Computed values

Ni1 Si2 Ti1 in P4/mmm; MACE-MPA-0 (machine-learned potential); Voigt–Reuss–Hill shear modulus 65.39 GPa; aggregate Young's modulus Y (VRH) 175.7 GPa; elastic tensor component C$_{11}$ 247.0 GPa; elastic tensor component C$_{12}$ 164.3 GPa; elastic tensor component C$_{13}$ 148.4 GPa; elastic tensor component C$_{33}$ 268.9 GPa